Calculated properties

Q: What does r2SCAN give for trigonal ordered Ge0.125Si0.875O2 in P3_121?
A: The average linear CTE at 1300 K is 9.7 ppm/°C.

Q: What does r2SCAN give for monoclinic La3ONS2 in C2/m (for T = 300 K)?
A: The median speed of heat-carrying phonons along the lowest-κ direction is 1.6 km s⁻¹ and the median phonon scattering time for heat-carrying modes in the direction of poorest heat conduction is 22 ps.

Task: estimate the r2SCAN result for hexagonal Cu3Al in P6_3/mmc.
Answer: (1/ρ)(dρ/dT) at room temperature 0.37 % per K, volume resistivity at 77 K 0.59 μΩ cm, 8 nm wire resistivity at room temperature along the best of three axes 12 μΩ cm, current-weighted electron mean free path at room temperature 20 nm, Drude scattering time τ at room temperature 17 fs and Wiedemann–Franz estimate of κ_e at room temperature 170 W m-1 K-1

Task: estimate the r2SCAN result for triclinic Ba2PbO3 in P-1 (for T = 300 K).
Answer: lattice thermal conductivity κ_L of an individual 100 nm crystallite along the a axis 1.4 W m-1 K-1, lattice contribution to the thermal conductivity along b within one grain of size 100 nm 1.6 W m-1 K-1 and intragrain lattice thermal conductivity along c for a grain size of 100 nm 1.4 W m-1 K-1

Q: What does HSE06 with spin–orbit coupling give for p-type transport in triclinic C10H16Li4N2O10 in P-1 (remark: The holes are so heavy that they may hop rather than move in bands, which the calculation assumes)?
A: The thermopower at room temperature for a doping level of 1e+18 cm⁻³ is 740 uV/K, the thermopower at room temperature for a doping level of 1e+19 cm⁻³ is 542 uV/K, the thermopower at room temperature for a doping level of 1e+20 cm⁻³ is 343 uV/K and the thermopower at room temperature for a doping level of 1e+21 cm⁻³ is 139 uV/K.

Q: What does r2SCAN give for triclinic BaAl2GeS6 in P1 (for T = 600 K)?
A: The phononic part of the thermal conductivity for heat flow along the crystallographic a axis is 0.59 W m-1 K-1, the κ_ph ∥ b is 0.59 W m-1 K-1 and the κ_lat (c axis) is 0.62 W m-1 K-1.

Q: What does r²SCAN and r²SCAN+rVV10 give for monoclinic GeAsP in C2?
A: The wavenumber of the highest-lying longitudinal polar phonon is 384 cm-1.

Q: What does r²SCAN with spin–orbit coupling give for p-type transport in rhombohedral ordered Mg0.5Zn0.5Te in R3m?
A: The thermopower at 900 K for a doping level of 1e+18 cm⁻³ is 653 uV/K, the thermopower at 900 K for a doping level of 1e+19 cm⁻³ is 455 uV/K, the thermopower at 900 K for a doping level of 1e+20 cm⁻³ is 264 uV/K and the thermopower at 900 K for a doping level of 1e+21 cm⁻³ is 106 uV/K.

Q: What does r²SCAN+rVV10 give for cubic CsK2Sb in Fm-3m (for T = 300 K)?
A: The Λ_median of heat-carrying phonons is 7.3 nm, the median phonon group velocity (heat-carrying modes) is 1.3 km s⁻¹ and the median τ of heat-carrying phonons is 4.1 ps.

Q: What does r²SCAN with spin–orbit coupling give for Hg2ZnTe3 in Cc (remark: The undoped crystal's own electrons and holes change the coefficient by 10 μV/K or more up to 10¹⁹ per cm³ at 300 K, up to 10¹⁹ at 600 K and up to 10²⁰ at 900 K, and the second set's often at heavier doping and lower temperature too. Those values, of which some even have their sign reversed, hang on the gap, and on giving electrons and holes the same relaxation time. r2SCAN usually makes a gap too narrow. HSE06 gives these bands a gap of 0.38 eV)?
A: The thermoelectric power of the undoped crystal along its least conducting principal axis at room temperature is -70 uV/K, the thermoelectric power of the undoped crystal along its least conducting principal axis at 600 K is -67 uV/K and the thermoelectric power of the undoped crystal along its least conducting principal axis at 900 K is -63 uV/K.

Q: What does r2SCAN give for triclinic CaMgP2O7 in P-1 (for T = 300 K)?
A: The lattice thermal conductivity κ_L of an individual 100 nm crystallite along the a axis is 1.9 W m-1 K-1, the lattice contribution to the thermal conductivity along b within one grain of size 100 nm is 2.2 W m-1 K-1 and the intragrain lattice thermal conductivity along c for a grain size of 100 nm is 1.8 W m-1 K-1.

Q: What does HSE06 with spin–orbit coupling give for monoclinic RhSbAs in P2_1/c?
A: The intrinsic Seebeck coefficient along the direction of highest electrical conductivity at room temperature is 56 uV/K, the intrinsic Seebeck coefficient along the direction of highest electrical conductivity at 600 K is 93 uV/K, the intrinsic Seebeck coefficient along the direction of highest electrical conductivity at 900 K is 102 uV/K, the intrinsic S at room temperature along the principal axis with the second-largest σ is 453 uV/K, the intrinsic S at T = 600 K along the principal axis with the second-largest σ is 249 uV/K and the intrinsic S at T = 900 K along the principal axis with the second-largest σ is 182 uV/K.

Q: What does r2SCAN give for Al2GeO4F2 in Pnma?
A: The frequency-pressure slope of the highest phonon mode is 5.4 cm-1/GPa, the −∂ln ν/∂ln V for the topmost phonon mode is 0.89, the lowest Grüneisen parameter among modes from 50 cm-1 upward is -0.03 and the bulk modulus is 145 GPa.

Q: What does r²SCAN+rVV10 and r²SCAN give for rhombohedral TlLuSe2 in R-3m?
A: The ν of the strongest IR band is 128 cm-1, the intensity of the strongest infrared line is 615 km/mol, the sum of IR intensities is 957 km/mol and the wavenumber of the highest-lying longitudinal polar phonon is 201 cm-1.

Task: estimate the r²SCAN with spin–orbit coupling result for tetragonal Ag2CdSiS4 in I-42m.
Answer: ratio of electrical conductivity to relaxation time at 900 K without doping 0.0014 ×10¹⁸ per Ω m s

Task: estimate the r²SCAN+rVV10 result for monoclinic BiMnSe2I in C2/m (for T = 300 K).
Answer: wavenumber below which vibrational modes carry 50% of the heat current 31 cm-1 and wavenumber below which vibrational modes carry 90% of the heat current 106 cm-1